Simulation summary

At the SevenNet-l3i5 (machine-learned potential) level, BiInO3 [Pna21] (+2.4% biaxial strain in the (001) plane) shows an energy relative to the unstrained cell of 9.058 meV/atom and a mean in-plane stress, positive in tension of 4.136 GPa. According to PBEsol, KTlS3 [Cmc21] (+3.38% shear strain between [001] and [010]) has an energy relative to the unstrained cell of 0.804 meV/atom and a shear stress of 0.300 GPa. According to PBEsol, BeTe [F-43m] (+1.2% biaxial strain in the (110) plane) has an energy relative to the unstrained cell of 2.391 meV/atom and a mean in-plane stress, positive in tension of 1.598 GPa. At the PET-OMAD-S (machine-learned potential) level, B$_3$As$_2$Sb [I$\bar{4}$m2] (-1% (001) biaxial strain) shows an energy relative to the unstrained cell of 2.224 meV/atom and a mean in-plane stress, positive in tension of -2.420 GPa. At the PBEsol+D3(BJ) level, Mg$_2$Sn$_2$P$_3$As [C2] (+2.25% (001) biaxial strain) shows an energy relative to the unstrained cell of 6.800 meV/atom and a mean in-plane stress, positive in tension of 1.940 GPa. According to PBEsol+D3, InGa$_2$P$_3$ [I$\bar{4}$m2] (-1.2% (001) biaxial strain) has an energy relative to the unstrained cell of 2.388 meV/atom and a mean in-plane stress, positive in tension of -1.462 GPa. At the rigid-ion Morse (force field) level, 2H-ScCuO$_2$ ([1$\bar{1}$00] axis strained uniaxially by -2%) shows an energy relative to the unstrained cell of 3.195 meV/atom and a uniaxial stress, positive in tension of -4.021 GPa. At the WC level, ordered Ge$_{0.125}$Si$_{0.875}$ [P$\bar{4}$m2] ([001] axis strained uniaxially by -4.5%) shows an energy relative to the unstrained cell of 14.20 meV/atom and a uniaxial stress, positive in tension of -4.598 GPa. At the r²SCAN level, In3Al2AsSb4 [R3m] (+2% biaxial strain in the (10-10) plane) shows an energy relative to the unstrained cell of 7.401 meV/atom and a mean in-plane stress, positive in tension of 1.838 GPa. At the PBEsol level, Y2LuAlO6 [R-3] (-1% biaxial strain in the (10-10) plane) shows an energy relative to the unstrained cell of 2.082 meV/atom and a mean in-plane stress, positive in tension of -2.805 GPa. At the SevenNet-0+D3(BJ) (machine-learned potential) level, In$_2$BiSbS$_2$ [Cm] (uniaxial ε_[010] = -3%, ε$_⊥$ = 0) shows an energy relative to the unstrained cell of 2.466 meV/atom and a uniaxial stress, positive in tension of -1.034 GPa. At the LDA level, ordered ZnS$_{0.5}$Te$_{0.5}$ [P3m1] ([0001] axis strained uniaxially by -1.5%) shows an energy relative to the unstrained cell of 1.699 meV/atom and a uniaxial stress, positive in tension of -1.553 GPa. At the PBEsol level, BaSrAgBi [F$\bar{4}$3m] (+4.5% (111) biaxial strain) shows an energy relative to the unstrained cell of 24.34 meV/atom and a mean in-plane stress, positive in tension of 2.445 GPa. According to r²SCAN, TlAsF$_6$ [R$\bar{3}$] (-1.5% (11$\bar{2}$0) biaxial strain) has an energy relative to the unstrained cell of 0.976 meV/atom and a mean in-plane stress, positive in tension of -0.726 GPa. At the PET-OMat-S (machine-learned potential) level, TaCr$_2$Mn [F$\bar{4}$3m] (+2.4% (111) biaxial strain) shows an energy relative to the unstrained cell of 14.45 meV/atom and a mean in-plane stress, positive in tension of 7.430 GPa. According to MACE-MPA-0 (machine-learned potential), NbCrN [P4/nmm] ([001] axis strained uniaxially by -2%) has an energy relative to the unstrained cell of 3.131 meV/atom and a uniaxial stress, positive in tension of -4.986 GPa. According to MACE-MPA-0 (machine-learned potential), NiB$_4$ [R$\bar{3}$m] (+1% (0001) biaxial strain) has an energy relative to the unstrained cell of 1.632 meV/atom and a mean in-plane stress, positive in tension of 3.558 GPa. At the MS2 level, GaTaO$_4$ [Cmmm] (uniaxial ε_[010] = +3%, ε$_⊥$ = 0) shows an energy relative to the unstrained cell of 7.464 meV/atom and a uniaxial stress, positive in tension of 6.505 GPa. At the MACE-MPA-0 (machine-learned potential) level, Y$_2$ScInN$_4$ [P4/mmm] (+3% (001) biaxial strain) shows an energy relative to the unstrained cell of 22.61 meV/atom and a mean in-plane stress, positive in tension of 8.176 GPa. According to MACE-MPA-0 (machine-learned potential), Mn2CoGe [F-43m] (+1.5% shear strain between [110] and [001]) has an energy relative to the unstrained cell of 1.178 meV/atom and a shear stress of 2.118 GPa. At the optB88-vdW level, InS [Pnnm] (+1% (100) biaxial strain) shows an energy relative to the unstrained cell of 1.071 meV/atom and a mean in-plane stress, positive in tension of 0.635 GPa. At the r²SCAN+SOC level, Pb$_4$Cd$_2$Se$_5$Te [P$\bar{3}$m1] (+1.5% (0001) biaxial strain) shows an energy relative to the unstrained cell of 3.082 meV/atom and a mean in-plane stress, positive in tension of 1.160 GPa. At the r²SCAN level, YSc$_2$AlN$_4$ [Cmmm] ((010)-plane biaxial strain: +3.6%, cell clamped out of plane) shows an energy relative to the unstrained cell of 38.47 meV/atom and a mean in-plane stress, positive in tension of 13.71 GPa. According to MACE-MPA-0 (machine-learned potential), Mg$_2$Cd$_3$S$_4$Se [R3m] (+1.5% (10$\bar{1}$0) biaxial strain) has an energy relative to the unstrained cell of 2.520 meV/atom and a mean in-plane stress, positive in tension of 1.049 GPa.